Task: estimate the r2SCAN meta-GGA result for B6 Cr5 (Cmmm, #65).
Answer: density 6.04 g/cm³, energy above the convex hull of competing phases 13 meV/atom, cohesive energy E_c 5.35 eV/atom and D(E_F) 0.48 per eV per atom

Q: What does r²SCAN+rVV10 give for Ce3 O14 Th4 (C2/m, #12)?
A: The E_f is -4.0 eV/atom.

Task: estimate the AMSET without the carriers' screening of phonons (r²SCAN's bands fitted to HSE06's, with spin-orbit coupling) result for stannite CuZn2InS4 (I-42m).
Answer: n-type carrier mobility at 600 K computed with AMSET 108 cm2/V·s, AMSET-calculated power factor (PF) at 600 K, maximised over electron concentration 4.6 μW/(cm K²), thermoelectric power from AMSET for 10¹⁹ electrons/cm³ at 600 K -186 uV/K, maximum n-type thermoelectric figure of merit at 600 K for an assumed κ_L 0.23, electron mobility μ_e at 600 K along the second-highest-mobility axis (AMSET) 109 cm2/V·s and inverse electron lifetime due to polar phonons in the impurity-free crystal at 600 K 72.9 per ps

Task: estimate the HSE06 hybrid DFT result for Mg2 S1 Te2 Zn1 (Cmc2₁, #36).
Answer: theoretical band gap E_g 3.1 eV

Task: estimate the r2SCAN meta-GGA result for the Ba3 Nb4 O15 Ti1(100) surface (Pc, #7).
Answer: γ_surf 0.8 J m-2

Q: What does r2SCAN meta-GGA give for B2 Co2 La1 (I4/mmm, #139)?
A: The ratio of the second-largest to the largest principal plasma energy is 0.83, the solar absorption efficiency of a flat surface is 49 %, the daylight transmittance at a film thickness of 10 nm is 30 %, the plasmonic FOM (−Re ε/Im ε) at 633 nm is 0.00, the reflectivity at 633 nm is 50 % and the difference in reflectivity between polarization directions at a wavelength of 633 nm is 5 points.

Q: What does r2SCAN meta-GGA give for Ge1 Li2 O4 Sr1 (I4̄2m, #121)?
A: The density is 4.22 g/cm³, the energy above the convex hull of competing phases is 6 meV/atom and the cohesive energy E_c is 4.96 eV/atom.

Q: What does Boltzmann equation in the hybrid HSE06 give for Cu1 Mn1 Ni1 O4 (P4₃22, #95) (temperature: 300, grain: 20) (remark: without scattering by spins)?
A: The mean phonon thermal conductivity at 300 K from Boltzmann transport with the HSE06 hybrid functional is 3.32 W m-1 K-1, the LTC in the most thermally resistive direction at 300 K from the phonon Boltzmann equation at the HSE06 level is 2.84 W m-1 K-1, the ratio of maximum to minimum directional lattice thermal conductivity at 300 K from the Boltzmann transport equation with HSE06 is 1.51 and the κ_l,avg (HSE06, T = 300 K, grain size 20 nm) is 2.02 W m-1 K-1.

Q: What does r2SCAN meta-GGA give for Al2 Ge2 O7 (C2/c, #15)?
A: The electron density-of-states effective mass is 0.41 m0, the density of states effective mass of holes m_dh is 6.79 m0, the minimum interband spacing to the next-higher band over near-edge electron states is 1.86 eV, the m*_e along the lightest axis is 0.39 m0, the electron effective mass in the heaviest direction is 0.43 m0 and the magnitude of the exchange splitting of the conduction band edge is 0.00 eV.

Task: estimate the r²SCANh result for K1 La1 O2 (R3̄m, #166).
Answer: static dielectric constant ε_0 18

Task: estimate the Slack's formula on r²SCAN+U's elastic constants result for Al1 Ba2 F11 V2 (P3₂, #145).
Answer: lattice thermal conductivity estimated with the Slack equation at 300 K 0.6 W m-1 K-1

Q: What does r²SCAN+rVV10 give for Al1 Cs1 F6 Mg1 (Imma, #74)?
A: The E_f is -3.8 eV/atom.

Task: estimate the r2SCAN meta-GGA result for Ba1 Nb4 O6 (P4/mmm, #123).
Answer: average interband ε_2 from 800 to 2500 nm 7.4, average 700–1350 nm optical absorption per particle volume for a small spherical nanoparticle in water 5.8 μm² per μm³ and average 400–700 nm optical absorption per particle volume for a small spherical nanoparticle in water 16.8 μm² per μm³

Q: What does r²SCAN+rVV10 give for α-As₂Te₃ (C2/m, #12)?
A: The theoretical band gap E_g is 0.5 eV.
Measurements on it find a band gap of 1.0 eV (298 K).

Q: What does DFT (PBEsol) give for Pr5 Si4 (P4₁2₁2, #92) (remark: 4f moments left out)?
A: The net spin moment is 0.0 μ_B/atom.

Task: estimate the r2SCAN meta-GGA result for the H1 Na1 S1(110) surface (P2₁/m, #11).
Answer: γ_surf 0.2 J m-2

Q: What does r2SCAN meta-GGA give for the Hf1 Re1 Si1(101̄0) surface (P6̄2m, #189)?
A: The work function is 4.2 eV.

Task: estimate the r²SCAN+DMFT at 600 K with a fixed double counting result for Nd2CoS (Cmcm).
Answer: sensitivity of the electrical resistivity to a factor-of-ten decrease in the assumed scattering rate 85 %

Q: What does r2SCAN meta-GGA give for La3 O1 Tl1 (Pm3̄m, #221)?
A: The net spin moment is 0.0 μ_B/atom.

Q: What does DFT (PBEsol) give for the Cu1 La4(110) surface (I4/m, #87)?
A: The γ_surf is 0.9 J m-2.

Q: What does r²SCAN, Reuss's bound at 300 K give for olivine-type LiScSiO₄?
A: The Reuss bulk modulus K_R at 300 K (r2SCAN) is 107.7 GPa.
Experiment gives it a bulk modulus of 118 GPa (olivine, single crystal, 300 K, isothermal, K' fixed at 4, high-pressure X-ray diffraction).

Task: estimate the r2SCAN meta-GGA result for Al1 Nb1 Zn2 (P4/mmm, #123).
Answer: shear modulus 93 GPa and Young's modulus 227 GPa

Q: What does r2SCAN meta-GGA give for Br6 Cu2 Tc1 (P2₁/c, #14)?
A: The density is 5.07 g/cm³, the energy above the convex hull of competing phases is 6 meV/atom and the cohesive energy E_c is 2.94 eV/atom.

Q: What does r2SCAN meta-GGA give for the La3 Mg7 Sn4(001) surface (C2/m, #12)?
A: The γ_surf is 0.8 J m-2.